Computed values

Compound & Space group & Case & Functional & Result \\
\hline
Au$_{2}$InSr & R-3m, rhombohedral & - & DFT (r2SCAN) & resistivity at 300 K 17 μΩ cm \\
CuIn$_{3}$Sb$_{2}$Te$_{2}$ & P-4m2, tetragonal & -1% [100] uniaxial strain & HISS & volume 32 Å³ per atom \\